Relaxed structures from a DFT study of AlH3(N(CH3)3) adsorbed on Al-terminated γ-TiAl(110) precovered with 17.5 F per nm²

They can include metastable forms and reference structures, such as a clean host or a free molecule. Learned potentials proposed many of the starting structures, and made any amorphous part.

A slab (Al49C3F24H12NTi36), relaxed in rev-vdW-DF2 with the first 48 atoms held:
125
Lattice="12.1905 0 0 -4.0635 11.2331 0 0 0 30" pbc="T T F"
Al 0 1.404 6
Al 4.064 1.404 6
Al 8.127 1.404 6
Al 0 4.212 6
Al 4.064 4.212 6
Al 8.127 4.212 6
Al 0 7.021 6
Al 4.064 7.021 6
Al 8.127 7.021 6
Al 0 9.829 6
Al 4.064 9.829 6
Al 8.127 9.829 6
Ti 2.032 0 7.404
Ti 6.095 0 7.404
Ti 10.159 0 7.404
Ti 2.032 2.808 7.404
Ti 6.095 2.808 7.404
Ti 10.159 2.808 7.404
Ti -2.032 5.617 7.404
Ti 2.032 5.617 7.404
Ti 6.095 5.617 7.404
Ti -2.032 8.425 7.404
Ti 2.032 8.425 7.404
Ti 6.095 8.425 7.404
Al 0 1.404 8.808
Al 4.064 1.404 8.808
Al 8.127 1.404 8.808
Al 0 4.212 8.808
Al 4.064 4.212 8.808
Al 8.127 4.212 8.808
Al 0 7.021 8.808
Al 4.064 7.021 8.808
Al 8.127 7.021 8.808
Al 0 9.829 8.808
Al 4.064 9.829 8.808
Al 8.127 9.829 8.808
Ti 2.032 0 10.212
Ti 6.095 0 10.212
Ti 10.159 0 10.212
Ti 2.032 2.808 10.212
Ti 6.095 2.808 10.212
Ti 10.159 2.808 10.212
Ti -2.032 5.617 10.212
Ti 2.032 5.617 10.212
Ti 6.095 5.617 10.212
Ti -2.032 8.425 10.212
Ti 2.032 8.425 10.212
Ti 6.095 8.425 10.212
Al 0.007 1.398 11.602
Al 4.058 1.367 11.638
Al 8.176 1.435 11.632
Al 4.056 4.22 11.604
Al 8.076 4.181 11.633
Al 0.007 4.255 11.634
Al 4.103 7.023 11.584
Al 8.093 7.002 11.61
Al 4.097 9.846 11.609
Al 8.086 9.827 11.587
Al -0.004 7.033 11.681
Al 0.004 9.817 11.68
Ti 2.03 2.811 12.839
Ti 6.174 0.007 12.913
Ti 10.079 5.609 12.919
Ti 2.133 5.655 12.923
Ti -2.18 8.446 12.943
Ti 2.182 8.405 12.943
Ti -2.132 11.197 12.922
Ti 6.093 8.421 13.037
Ti 5.865 2.846 13.085
Ti 10.381 2.781 13.069
Ti 6.08 5.624 13.06
Ti 6.107 11.225 13.067
F 6.864 1.317 14.425
F 9.375 4.299 14.432
Al -0.119 7.019 14.421
Al 0.118 9.834 14.416
F 2.199 1.43 14.524
F 1.862 4.191 14.521
F -1.954 7.013 14.593
F 2.612 7.013 14.582
F -2.613 9.847 14.579
F 1.955 9.843 14.591
Al 4.022 1.585 14.7
Al 0.034 4.043 14.687
Al 8.665 1.302 15.083
Al 7.585 4.311 15.121
Al 4.444 6.969 15.111
Al 7.745 9.902 15.11
Al 11.426 1.561 15.259
Al 4.833 4.047 15.3
Al 7.22 7.049 15.254
Al 4.974 9.825 15.256
F 0.015 5.64 15.633
F 0.001 8.428 15.617
F -0.012 11.214 15.63
F 8.124 2.797 15.924
F 0.171 0.19 16.014
F 3.899 5.437 15.998
F 8.224 8.357 16.006
F 3.965 8.516 16.005
F 0.203 2.905 16.137
F 8.169 5.74 16.093
F 4.02 11.133 16.11
F 3.852 2.712 16.161
F 10.091 1.474 16.434
F 5.864 7.003 16.432
F 6.321 9.864 16.446
F 6.175 4.148 16.46
H 11.148 2.537 18.482
H 9.27 1.016 18.822
H 0.071 1.25 19.06
H 8.867 3.652 19.283
C -0.554 2.108 19.364
H 6.314 10.981 19.443
C 9.758 0.619 19.72
H 0.078 2.874 19.831
N 10.597 1.679 20.327
H 8.993 0.311 20.443
Al 9.404 3.305 20.767
H 11.872 0.298 21.337
H 10.502 4.307 21.383
C 11.234 1.17 21.563
H 8.355 2.632 21.783
H -0.346 1.965 22.008
H 10.454 0.877 22.277

A slab (Al49C3F24H12NTi36), relaxed in rev-vdW-DF2 with the first 48 atoms held:
125
Lattice="12.1905 0 0 -4.0635 11.2331 0 0 0 30" pbc="T T F"
Al 0 1.404 6
Al 4.064 1.404 6
Al 8.127 1.404 6
Al 0 4.212 6
Al 4.064 4.212 6
Al 8.127 4.212 6
Al 0 7.021 6
Al 4.064 7.021 6
Al 8.127 7.021 6
Al 0 9.829 6
Al 4.064 9.829 6
Al 8.127 9.829 6
Ti 2.032 0 7.404
Ti 6.095 0 7.404
Ti 10.159 0 7.404
Ti 2.032 2.808 7.404
Ti 6.095 2.808 7.404
Ti 10.159 2.808 7.404
Ti -2.032 5.617 7.404
Ti 2.032 5.617 7.404
Ti 6.095 5.617 7.404
Ti -2.032 8.425 7.404
Ti 2.032 8.425 7.404
Ti 6.095 8.425 7.404
Al 0 1.404 8.808
Al 4.064 1.404 8.808
Al 8.127 1.404 8.808
Al 0 4.212 8.808
Al 4.064 4.212 8.808
Al 8.127 4.212 8.808
Al 0 7.021 8.808
Al 4.064 7.021 8.808
Al 8.127 7.021 8.808
Al 0 9.829 8.808
Al 4.064 9.829 8.808
Al 8.127 9.829 8.808
Ti 2.032 0 10.212
Ti 6.095 0 10.212
Ti 10.159 0 10.212
Ti 2.032 2.808 10.212
Ti 6.095 2.808 10.212
Ti 10.159 2.808 10.212
Ti -2.032 5.617 10.212
Ti 2.032 5.617 10.212
Ti 6.095 5.617 10.212
Ti -2.032 8.425 10.212
Ti 2.032 8.425 10.212
Ti 6.095 8.425 10.212
Al 0.004 1.402 11.604
Al 4.063 1.367 11.638
Al 8.173 1.433 11.629
Al 0.002 4.248 11.64
Al 4.061 4.216 11.603
Al 8.077 4.182 11.63
Al 4.106 7.021 11.586
Al 8.09 7.006 11.606
Al 4.099 9.844 11.608
Al 8.086 9.831 11.585
Al -0.006 7.033 11.681
Al 0.004 9.816 11.685
Ti 2.036 2.808 12.844
Ti 6.178 0.002 12.916
Ti 2.133 5.648 12.927
Ti 10.07 5.614 12.912
Ti 2.183 8.401 12.945
Ti -2.187 8.45 12.943
Ti -2.129 11.204 12.924
Ti 6.098 8.427 13.043
Ti 5.88 2.844 13.086
Ti 10.361 2.769 13.076
Ti 6.096 5.622 13.065
Ti 6.1 11.229 13.061
F 6.859 1.312 14.438
F 9.401 4.313 14.44
Al -0.125 7.015 14.411
Al 0.121 9.826 14.421
F 2.208 1.429 14.527
F 1.854 4.189 14.529
F -1.965 7.016 14.587
F 2.625 7.008 14.577
F -2.614 9.847 14.58
F 1.957 9.834 14.591
Al 4.032 1.576 14.716
Al 0.03 4.038 14.68
Al 8.65 1.299 15.088
Al 7.593 4.331 15.081
Al 4.456 6.964 15.115
Al 7.742 9.89 15.108
Al 11.399 1.563 15.295
Al 4.845 4.05 15.319
Al 7.229 7.042 15.255
Al 4.975 9.803 15.256
F -0.01 5.635 15.628
F -0.003 8.418 15.618
F -0.018 11.199 15.632
F 8.132 2.819 15.906
F 0.16 0.187 16.004
F 3.906 5.441 16.009
F 8.232 8.35 16.014
F 3.968 8.501 16.017
F 0.176 2.912 16.145
F 8.187 5.732 16.111
F 4.025 11.116 16.094
F 3.85 2.723 16.153
F 5.883 6.995 16.444
F 6.323 9.858 16.444
F 10.07 1.479 16.475
F 6.194 4.166 16.462
H 6.134 1.319 18.046
H 8.252 3.213 18.25
H 8.66 1.036 19.146
C 8.091 3.637 19.247
H 7.337 4.432 19.182
Al 5.766 1.885 19.515
H 4.912 3.248 19.564
H 9.041 4.054 19.625
C 8.57 1.444 20.162
N 7.604 2.569 20.152
H 9.56 1.791 20.504
H 5.469 0.787 20.653
H 8.202 0.659 20.834
C 7.447 3.11 21.522
H 6.733 3.943 21.498
H 8.417 3.467 21.908
H 7.056 2.322 22.178

A slab (Al48F24Ti36), relaxed in rev-vdW-DF2 with the first 48 atoms held:
108
Lattice="12.1905 0 0 -4.0635 11.2331 0 0 0 30" pbc="T T F"
Al 0 1.404 6
Al 4.064 1.404 6
Al 8.127 1.404 6
Al 0 4.212 6
Al 4.064 4.212 6
Al 8.127 4.212 6
Al 0 7.021 6
Al 4.064 7.021 6
Al 8.127 7.021 6
Al 0 9.829 6
Al 4.064 9.829 6
Al 8.127 9.829 6
Ti 2.032 0 7.404
Ti 6.095 0 7.404
Ti 10.159 0 7.404
Ti 2.032 2.808 7.404
Ti 6.095 2.808 7.404
Ti 10.159 2.808 7.404
Ti -2.032 5.617 7.404
Ti 2.032 5.617 7.404
Ti 6.095 5.617 7.404
Ti -2.032 8.425 7.404
Ti 2.032 8.425 7.404
Ti 6.095 8.425 7.404
Al 0 1.404 8.808
Al 4.064 1.404 8.808
Al 8.127 1.404 8.808
Al 0 4.212 8.808
Al 4.064 4.212 8.808
Al 8.127 4.212 8.808
Al 0 7.021 8.808
Al 4.064 7.021 8.808
Al 8.127 7.021 8.808
Al 0 9.829 8.808
Al 4.064 9.829 8.808
Al 8.127 9.829 8.808
Ti 2.032 0 10.212
Ti 6.095 0 10.212
Ti 10.159 0 10.212
Ti 2.032 2.808 10.212
Ti 6.095 2.808 10.212
Ti 10.159 2.808 10.212
Ti -2.032 5.617 10.212
Ti 2.032 5.617 10.212
Ti 6.095 5.617 10.212
Ti -2.032 8.425 10.212
Ti 2.032 8.425 10.212
Ti 6.095 8.425 10.212
Al 0.005 1.399 11.602
Al 4.059 1.367 11.638
Al 8.175 1.434 11.627
Al 0.005 4.25 11.637
Al 4.059 4.217 11.602
Al 8.079 4.182 11.626
Al 4.104 7.022 11.585
Al 8.092 7.004 11.606
Al 4.098 9.845 11.607
Al 8.087 9.828 11.585
Al -0.004 7.033 11.682
Al 0.004 9.816 11.681
Ti 2.032 2.808 12.842
Ti 6.177 0.009 12.917
Ti 10.075 5.607 12.916
Ti 2.132 5.651 12.922
Ti -2.184 8.444 12.943
Ti 2.183 8.404 12.943
Ti -2.132 11.198 12.923
Ti 6.095 8.424 13.036
Ti 5.882 2.843 13.075
Ti 10.372 2.773 13.073
Ti 6.09 5.621 13.058
Ti 6.103 11.227 13.06
F 6.874 1.316 14.433
F 9.381 4.3 14.434
Al -0.123 7.018 14.413
Al 0.122 9.833 14.414
F 2.205 1.426 14.523
F 1.86 4.191 14.523
F -1.961 7.012 14.59
F 2.614 7.009 14.576
F -2.613 9.84 14.578
F 1.959 9.837 14.59
Al 4.03 1.57 14.68
Al 0.033 4.046 14.679
Al 8.671 1.305 15.101
Al 7.585 4.31 15.1
Al 4.449 6.962 15.105
Al 7.743 9.889 15.107
Al 11.421 1.565 15.284
Al 4.834 4.05 15.285
Al 7.218 7.039 15.252
Al 4.974 9.812 15.252
F 0.008 5.643 15.631
F 0 8.424 15.614
F -0.008 11.207 15.632
F 8.127 2.808 15.931
F 0.17 0.184 15.998
F 3.895 5.433 15.995
F 8.229 8.344 16.002
F 3.964 8.506 16.001
F 3.865 2.707 16.136
F 0.197 2.909 16.136
F 8.169 5.727 16.099
F 4.021 11.123 16.101
F 5.868 6.992 16.434
F 6.324 9.856 16.435
F 10.083 1.474 16.453
F 6.171 4.142 16.453
